HSE06 on r2SCAN geometries gives an In atom (bonded to 4 O; to 5 O without the defect; 3.42 Å from the defect) at interstitial H (charge +1; as a hydroxyl; nearest metals Zn at 2.5 Å, Zn at 2.6 Å, In at 2.8 Å, In at 2.8 Å and In at 3.2 Å) in amorphous In-Ga-Zn oxide (In:Ga:Zn = 2:1:2) (remark: such values missed their lab check, which had only other elements; a learned potential made the glass; includes a lasting rearrangement of the glass) a nuclear quadrupole interaction constant C_Q(¹¹⁵In) of 230 MHz. rev-vdW-DF2 predicts that SiCl/Si-terminated Mo3Si(110) with an F precoverage of 14.8 nm⁻² (1.35 nm² cell) (remark: this method missed its lab check on clean surfaces; the surface itself rearranges; the layer rearranges into a higher form than its reference, and a lower one may exist; the layer has a lower arrangement that the search missed; may include a further rebuilding of the surface) has an E_form (ref. SiH4(g), HCl(g), H2(g)) of -0.69 eV. TASK predicts that interstitial H near the Al2O3/Si(001) interface (0.0 Å into the amorphous Al2O3 from interface 2, the lower (001) face of Si against Al2O3, bonded to 1 Si at charge +1, bonded to 1 Si at charge -1) (remark: one site in one model; a metastable level in HSE06; its rebonding leaves an atom further out short of a bond; the same calculation in HSE06 missed its lab check) has an ε(+1/0) − E_VBM, Si of 0.79 eV. r2SCAN+rVV10 on rev-vdW-DF2 geometries predicts that an ordered monolayer of the alkyne C8H6 (R-C≡CH → RCC* + ½ H2, R = phenyl) on unmodified copper (100) (4.51 molecules per nm², 2 per cell) (remark: this kind of calculation missed its lab check; such changes were mostly too negative) has a WF shift vs. uncoated substrate of -1.63 eV. LDA predicts that m-phase ZrO2 (P21/c) containing germanium at 6.25% and tin at 6.25% of all cations (stress-free, one quasi-random Zr28Ge2Sn2O64 cell) (remark: not checked against measurements) has a total energy difference with respect to the polar Pca2_1 polymorph of -26.2 meV per formula unit. r2SCAN+rVV10 gives the etch step (*O)2SiF2 + H(g) → (*O)SiHF2 + *O• (H• breaking the Si-O back bond, from the Si side) on (0001)-oriented α-quartz (SiO2) with surface fluorine at an areal density of 9.7 atoms/nm² (1.44 nm² cell) (remark: this method missed its lab check on barriers; a lower path may exist; semilocal DFT tends to lower or remove radicals' barriers) a forward barrier from the adsorbed state of 2.26 eV, a relative TS energy (separated reactants = 0) of 2.19 eV, an energy barrier for the reverse reaction of 0.40 eV and an overall activation energy (maximum energy increase from any state to any subsequent state) of 2.26 eV. rev-vdW-DF2//r2SCAN+rVV10 predicts that the reaction In* + 3 F* + 3 Hacnac(g) → In vacancy + In(acnac)3(g) + 3 HF(g) (acnac = 4-iminopent-2-en-2-olate) at a top In atom (originally bonded to 6 F) on InF3 (01-12) surface (1.17 nm² cell) (remark: r2SCAN+rVV10 missed its lab check on which materials etch) has a net reaction energy per atom removed of 3.43 eV. G0W0@ωB97X-D3(BJ)//ωB97X-D3(BJ) gives gaseous CrO2F2 (name: difluorodioxochromium) (remark: not checked against measurements) a vertical ionization energy from occupied level 1 (counted from the HOMO, degenerate levels as one) of 13.2 eV, a vertical ionization energy from occupied level 2 (counted from the HOMO, degenerate levels as one) of 14.3 eV, a vertical ionization energy from occupied level 3 (counted from the HOMO, degenerate levels as one) of 14.5 eV, a vertical ionization energy from occupied level 4 (counted from the HOMO, degenerate levels as one) of 14.7 eV, a vertical ionization energy from occupied level 5 (counted from the HOMO, degenerate levels as one) of 15.6 eV and a vertical ionization energy from occupied level 6 (counted from the HOMO, degenerate levels as one) of 16.1 eV. r2SCAN with HSE06 band edges gives the point defect Co_i in Al3InP4 (P-43m) (an ordered alloy) (remark: a lower state may be missing) a maximum stable charge state of 2 e and a lowest stable charge state of -1 e. RPBE//r2SCAN+rVV10 predicts that the etch reaction MgF2(s) + 2 N2H4(g) → MgF2(N2H4)2(g) of bulk crystalline MgF2 (P42/mnm) (remark: only r2SCAN+rVV10 has a lab check's verdict) has a net reaction energy per atom removed of 1.10 eV. DD-RSH-CAM gives the point defect Ag_Bi in rhombohedral bismuth telluride (remark: a further charge may be stable; this method missed its lab check) a maximum stable charge state of 0.00 e and a lowest stable charge state of -2 e. rev-vdW-DF2//r2SCAN+rVV10 predicts that the etch step (*N)2SnF2 + HCl(g) → (*N)SnClF2 + *NH (HCl breaking the Sn-N back bond; once the site has reacted with 1 HF; Sn in place of the reacting Si atom; the site also has a dative bond to *NH2) on (0001)-oriented β-Si3N4 covered by NH2 and NH species at respective areal densities of 6.0 and 6.0 per nm² (1.50 nm² cell) (remark: not checked against measurements; a proton is already shared or passed in the adsorbed state) has an adsorption energy E_ads before reaction (negative = exothermic) of -1.08 eV. RPBE//rev-vdW-DF2 predicts that the reaction Ni(CH2CHCH2)(Cp)* + O* → Ni(CH2CHCH2)* + cyclo[CH(O)CHCHCHCH]* on Ni(111) (remark: this method puts whole depositions too far uphill) has a reaction energy for separately adsorbed reactants and products of -0.23 eV. r²SCAN predicts that a freestanding 0.7 nm thick membrane with (100) surface orientation, made of Ru2Si (Pnma) (16 atomic layers, both faces Ru-terminated and cut 0.18 Å above the next Si layer, 300 K, current along [001]) (remark: not checked against measurements; magnetic here, unlike the bulk, perhaps spuriously; functionals differ widely on its moments) has a ballistic conductance per unit width for a Fermi level shift of -0.2 eV of 3.34 G₀/nm, a ballistic conductance per unit width for a Fermi level shift of -0.1 eV of 3.02 G₀/nm, a ballistic conductance per unit width for a Fermi level shift of +0.1 eV of 3.16 G₀/nm and a ballistic conductance per unit width for a Fermi level shift of +0.2 eV of 3.29 G₀/nm. r2SCAN+rVV10 gives the etch step (*As)2(*AsBr)InBr → the surface without it + InBr(g) (InBr leaving; once the site has reacted with 1 Br2) on clean InAs(110) surface (1.57 nm² cell) a zero-point correction to the reaction energy to the separated products of -0.04 eV. r2SCAN+rVV10 with PBEsol's Born charges and ε∞ predicts that a superlattice of alternating (001) layers of perovskite SrTiO3 and SrHfO3 (2 and 2 cation planes in turn, stress-free, space group Pmc21, pseudocubic axes a ≤ b, single domain at 0 K and fixed strain) (remark: this method missed its lab check; the cell is polar, so this may be a frozen ferroelectric's response; omits the quantum motion that keeps real SrTiO3 non-polar) has an out-of-plane εr between E = ±1 MV/cm of 42.0, an out-of-plane ΔP at E = 1 MV/cm of 3.63 μC/cm² and an out-of-plane ESD at 1 MV/cm of 1.81 J/cm³.